Simulation summary

We ran PBEsol+U on a neutral Li interstitial (Li_i) in FeLa2O6Sc in P-1, No. 2 (30-atom supercell) (remark: not the ground state) and found that its net spin magnetisation per cell is 14 μB and its largest atomic spin magnetic moment is 4.116 μB. When the (100) surface of BaPt2GeBi in P21/m (19.1 Å film) is calculated with MS-PBEl, the density of electronic states g(E) within roughly 0.2 eV on either side of the Fermi level is 0.467 states/eV per atom. When the neutral Y vacancy (V_Y) in CMgScY2 in P4/mmm, No. 123 (30-atom cell, μi = μi(pure element)) is calculated with GGA-PBEsol, the E_form is 3.51 eV. When a neutral N interstitial in Ti4CuSe8 in I-4m2 (26-atom cell, from the pure elements) is calculated with LAK (remark: doubtful: it includes the strain energy of another functional's geometry), the E_form is 0.97 eV. When Hg on the Au site (Hg_Au) in Au2Cu in I4/mmm, No. 139 (1-in-18 replacement) is calculated with PBEsol+D3(BJ)-ATM (remark: doubtful), the ΔE_sub is 0.13 eV. When Sr2Pt4PdGa3 in P-4m2 is calculated with HSE, the density of electronic states g(E) within roughly 0.4 eV on either side of the Fermi level is 0.357 states/eV per atom. We ran r²SCAN on a neutral Ta vacancy (next to 12 Co, 2 Nb and 2 Ta) in TiTa2NbCo8 in Pmm2 (24-atom cell, from the pure elements) and found that its E_form is 2.46 eV. When Ge3La2Pd4Si in P-4m2, No. 115 is calculated with HSE, the density of electronic states g(E) within roughly 0.4 eV on either side of the Fermi level is 0.405 states/eV per atom. We ran HSE on Au on the Ru site (Au_Ru) in BGa2Ru2Y in P4/mmm, No. 123 (1-in-8 replacement) and found that its density of electronic states g(E) within roughly 0.4 eV on either side of the Fermi level is 0.266 states/eV per atom. We ran r²SCAN on the (100) facet of ordered InP0.4As0.6 in C2, No. 5 (d_slab = 14.2 Å) and found that its electron affinity is 3.78 eV. We ran r²SCAN on the neutral O vacancy (V_O) in O6RuSrTe in P312, No. 149 (27-atom cell, μi = μi(pure element)) and found that its E_form is 3.01 eV. We ran r2SCAN+rVV10 on Li on the Na site (Li_Na) in I6LaNaTl2 in R3, No. 146 (1-in-4 replacement) and found that its ΔE_sub is 0.22 eV.